Calculated properties

formula; space group; method; energy of formation [eV/atom]
In2Mg4Sn3; P-1; DFT (r2SCAN); -0.1
CoNiRa2S4; P4mm; DFT (r2SCAN); -1.4
AgBr6RbSc; P312; r2SCAN+rVV10; -1.4
CNiTi3; Cmcm; DFT (r2SCAN); -0.6